Simulation summary

HISS predicts that an ultrathin sheet of Ni5GeS2 (space group I4/mmm, #139) (1L) has a D(E) averaged from about 0.2 eV below to about 0.2 eV above EF of 0.344 states/eV per atom.